Crystal	Symmetry	Case	Method	Remark	Result	expt.
orthorhombic hafnia	Pbcn, orthorhombic	-	r2SCAN meta-GGA	-	theoretical band gap 5.30 eV	HfO2 (monoclinic, P21/c): band gap = 5.7 eV
cubic ordered Sc₀.₇₅In₀.₂₅N	Pm-3m, cubic	+1% biaxial strain in the (001) plane	LAK	-	theoretical direct gap E_g,dir 1.302 eV	-
monoclinic SnPb₂SrTe₃S	Pm, monoclinic	+1% uniaxial strain along [100]	LAK	-	CBM effective mass 0.32 m_0	-
cubic Bi₂SnCd	Fm-3m, cubic	at 1.5 GPa	DFT-LDA	-	V/N 26.2 Å3/atom	-
rhombohedral AlTiBr₆	R-3, rhombohedral	-	PET-OMat-S (machine-learned potential)	-	elastic stiffness coefficient c44 27.68 GPa; VRH Poisson's ratio 0.178; polycrystalline P-wave velocity 3.621 km s⁻¹; v_t (polycrystal) 2.267 km s⁻¹; Debye temperature from elastic wave velocities 248.1 K	-
hexagonal Pt₆CaB₂	P6/mmm, hexagonal	at 1.5 GPa	r2SCAN meta-GGA	-	relative volume variation -0.814 %	-
MgIn2HfO6	R-3	-1% uniaxial strain along [1-100]	r2SCAN meta-GGA	-	CBM effective mass 0.35 m_0	-
MnPtPdCu	F-43m	-	PET-OMat-S (machine-learned potential)	not the ground state	E_form -0.27 eV per atom	-
CoTi3Cu4	P4mm	on the lattice of CoNi3Cu4	HSE06 hybrid DFT	-	theoretical band gap 0.00 eV	-
tetragonal FeYC₂	P4/nmm, tetragonal	-	DFT (PBEsol)	-	elastic stiffness coefficient c44 68.10 GPa; VRH Poisson's ratio 0.297; polycrystalline P-wave velocity 7.126 km s⁻¹; v_t (polycrystal) 3.830 km s⁻¹; Debye temperature from elastic wave velocities 570.2 K	-
PtCu3	P4/nmm	-2.4% biaxial strain in the (001) plane	MEAM (force field)	-	strain energy 8.637 meV/atom; mean in-plane stress σ_∥ (positive = tensile) -4.686 GPa	-
cubic FeRb₃H₆	Fm-3m, cubic	-	B1WC	-	V/N 15.3 Å3/atom	-
tetragonal Al₅Co₂Mn	I4/mmm, tetragonal	-	WC	-	magnetic moment 0.23 Bohr magnetons per atom	-
tetragonal Ta₃As₂	P4/m, tetragonal	-	SevenNet-l3i5 (machine-learned potential)	without LO-TO splitting	top zone-centre optical mode 256 1/cm	-
monoclinic ruthenium(VIII) oxide	C2/c, monoclinic	-	rev-vdW-DF2	-	photon energy at which the absorption coefficient reaches 10 μm⁻¹ 2.546 eV; reflectance at 589 nm 26.15 %; refractive index n (λ = 589 nm) 3.093; optical constant k at λ = 589 nm 0.000; refractive index n (λ = 193 nm) 1.760; optical constant k at λ = 193 nm 0.795	-
Sc2ZrNiCu2Al3	Amm2	+1.5% biaxial strain in the (100) plane	r2SCAN meta-GGA	doubtful	strain energy 0.947 meV/atom	-